Computed values

| Formula | System | Method | Remark | Result |
|---|---|---|---|---|
| oxidative attack of HO₂⁻ on the Ge–H bond of the germanium model cluster GeH(GeH₃)₂-H in water | one-step oxidation, [etchant] = 1 M, 4 extra explicit H2O | PBE0-D3(BJ)/SMD//B3LYP-D4 | this method missed its lab check; the change with temperature is unreliable; B3LYP-D4 and ωB97M-V disagree, so the saddle may be misplaced; ωB97M-V's barriers for Ge and SiGe are far above those from measured etch rates | log10 of the Eyring rate constant per bond (s⁻¹) at 80 °C and 1 M etchant -3.9 |
| the aqueous cleavage of the Hf-N bond of Hf(NH2)3-NHHf(NH2)3 (a cluster model of a nitrogen-rich nitride of Hf) by HF with H3O⁺ | 3 further explicit waters, etchant at 1 mol/L, its parts already together, a path on which the metal first binds the new group | PBE0-D3(BJ)/SMD//B3LYP-D4 | this method missed its lab check; the change with temperature is unreliable; the metal has fewer neighbors than in many solids, so may react far more easily than its film; the metal may hold too few waters; ωB97M-V's barriers on metals are below measured ones; forms with a further bridge, which can be much lower, were left out | log10(k_Eyring/s⁻¹) per bond at 80 °C with 1 mol/L pre-associated etchant 6.8 |
| the aqueous cleavage of the Si-C bond of Si(OH)3-CH2SiH3 (a cluster model of SiC or SiCO) by water | 4 further explicit waters, in pure water, associative path | LC-ωPBE-D3(BJ)/SMD//B3LYP-D4 | this method missed its lab check; the change with temperature is unreliable | log10 of the Eyring rate constant per bond (s⁻¹) in pure water at 80 °C -17.2; log10 of the Eyring rate constant per bond (s⁻¹) in pure water at 160 °C -13.7 |
| oxidation in water of the germanium–hydrogen bond of GeH(GeH₃)₂-H, a cluster representing germanium, by H₂O₂ | one-step oxidation, [etchant] = 1 M, 3 extra explicit H2O | PBE0-D3(BJ)/SMD//B3LYP-D4 | this method missed its lab check; the change with temperature is unreliable; B3LYP-D4 and ωB97M-V disagree, so the saddle may be misplaced; ωB97M-V's barriers for Ge and SiGe are far above those from measured etch rates | log10 of the Eyring rate constant per bond (s⁻¹) at 80 °C and 1 M etchant -6.8 |
| the aqueous oxidation of the Si-Si bond of SiH(SiH3)2-SiH3 (a cluster model of silicon) by HOCl | 3 further explicit waters, etchant at 1 mol/L, one-step oxidation | LC-ωPBE-D3(BJ)/SMD//B3LYP-D4 | this method missed its lab check; the change with temperature is unreliable | log10 of the Eyring rate constant per bond (s⁻¹) at 80 °C and 1 M etchant -7.0 |
| SiH(GeH₃)F-H + HF₂⁻ (aqueous Si-H cleavage, SiGe cluster model) | 3 extra explicit H2O, [etchant] = 1 M, associative pathway | ωB97M-V/C-PCM//B3LYP-D4 | this method missed its lab check; the change with temperature is unreliable | log10 of the Eyring rate constant per bond (s⁻¹) at 80 °C and 1 M etchant 2.3 |
| the aqueous oxidation of the Si-H bond of Si(OH)3-H by peracetic acid | 3 further explicit waters, etchant at 1 mol/L, multistep oxidation | PBE0-D3(BJ)/SMD//B3LYP-D4 | this method missed its lab check; the change with temperature is unreliable | log10 of the Eyring rate constant per bond (s⁻¹) at 80 °C and 1 M etchant -0.8 |
| aqueous Si(OSiH₃)₂F-OSiH₃ + H₂SO₄ reaction (Si–O cleavage, SiO₂ cluster model) | with 3 extra water molecules treated explicitly, 1 mol L⁻¹ preassembled etchant, via an associative pathway | LC-ωPBE-D3(BJ)/SMD//B3LYP-D4 | this method missed its lab check; the change with temperature is unreliable | log10(k_Eyring/s⁻¹) per bond at 80 °C with 1 mol/L pre-associated etchant 0.1; log10(k_Eyring/s⁻¹) per bond at 160 °C with 1 mol/L pre-associated etchant 0.5 |
| the aqueous cleavage of the Mo-O bond of MoO2(OH)-OMoO2OH (a cluster model of MoO3) by F⁻ | 3 further explicit waters, etchant at 1 mol/L, a path on which the metal first binds the new group | PBE0-D3(BJ)/SMD//B3LYP-D4 | this method missed its lab check; the change with temperature is unreliable; the vibrations don't confirm a saddle; the metal has fewer neighbors than in many solids, so may react far more easily than its film; the metal may hold too few waters; ωB97M-V's barriers on metals are below measured ones; forms with a further bridge, which can be much lower, were left out | log10 of the Eyring rate constant per bond (s⁻¹) at 80 °C and 1 M etchant 8.8 |
| Si-O bond cleavage in Si(OH)₃-OH by HF in aqueous solution | no further explicit waters, etchant at 1 mol/L, associative path | LC-ωPBE-D3(BJ)/SMD//B3LYP-D4 | this method missed its lab check; the change with temperature is unreliable | log10 of the Eyring rate constant per bond (s⁻¹) at 80 °C and 1 M etchant -2.3 |
| acid hydrolysis of the Si–N bond in the silicon nitride cluster model Si(NH₂)F₂-NH₂ by H₃O⁺ in aqueous solution | 3 extra explicit H2O, [etchant] = 1 M, associative pathway | PBE0-D3(BJ)/SMD//B3LYP-D4 | this method missed its lab check; the change with temperature is unreliable; another path, with a much lower barrier, may be taken instead; ωB97M-V's Si-N barriers are far below those from measured etch rates | log10 of the Eyring rate constant per bond (s⁻¹) at 80 °C and 1 M etchant 4.1; log10 of the Eyring rate constant per bond (s⁻¹) at 160 °C and 1 M etchant 5.8 |
| Si–N bond cleavage by H₃PO₄ together with H₃O⁺ in the silicon nitride cluster model SiF₃-N(SiH₃)₂ in aqueous solution | with 3 extra water molecules treated explicitly, 1 mol L⁻¹ preassembled etchant, via an associative pathway | LC-ωPBE-D3(BJ)/SMD//B3LYP-D4 | this method missed its lab check; the change with temperature is unreliable; ωB97M-V's Si-N barriers are far below those from measured etch rates | log10(k_Eyring/s⁻¹) per bond at 80 °C with 1 mol/L pre-associated etchant 6.6; log10(k_Eyring/s⁻¹) per bond at 160 °C with 1 mol/L pre-associated etchant 5.9 |
| Si-Si bond cleavage in SiHF₂-SiH₃ (a cluster model of silicon) by F⁻ in aqueous solution | 3 extra explicit H2O, [etchant] = 1 M, associative pathway | DLPNO-CCSD(T)/CBS//B3LYP-D4 plus ωB97M-V/SMD solvation | this method missed its lab check; the change with temperature is unreliable | log10 of the Eyring rate constant per bond (s⁻¹) at 80 °C and 1 M etchant 1.5 |
| the aqueous cleavage of the Si-N bond of Si(OH)3-NHBH2 (a cluster model of SiBN) by water | 3 further explicit waters, in pure water, associative path | PBE0-D3(BJ)/SMD//B3LYP-D4 | this method missed its lab check; the change with temperature is unreliable; ωB97M-V's Si-N barriers are far below those from measured etch rates | log10 of the Eyring rate constant per bond (s⁻¹) in pure water at 80 °C -4.0; log10 of the Eyring rate constant per bond (s⁻¹) in pure water at 160 °C -2.6 |
| the aqueous cleavage of the Si-Si bond of SiH(GeH3)2-SiH3 (a cluster model of SiGe) by water | 3 further explicit waters, in pure water, direct path with no adduct | PBE0-D3(BJ)/SMD//B3LYP-D4 | this method missed its lab check; the change with temperature is unreliable | log10 of the Eyring rate constant per bond (s⁻¹) in pure water at 80 °C -9.7; log10 of the Eyring rate constant per bond (s⁻¹) in pure water at 160 °C -6.9 |
| cleavage of the Si–Ge bond by aqueous HF₂⁻ in the SiHF₂-GeH₃ cluster model of SiGe | 3 extra explicit H2O, [etchant] = 1 M, associative pathway | LC-ωPBE-D3(BJ)/SMD//B3LYP-D4 | this method missed its lab check; the change with temperature is unreliable; ωB97M-V's barriers for Ge and SiGe are far above those from measured etch rates | log10 of the Eyring rate constant per bond (s⁻¹) at 80 °C and 1 M etchant 2.3 |